Simulation summary

## 14 µm of 3C-BP, doped to 2e15 cm⁻³
PBE electron-phonon scattering with PBE bands corrected to HSE06, in an energy-diffusion equation results
electron drift velocity at breakdown: 1.34 10⁷ cm/s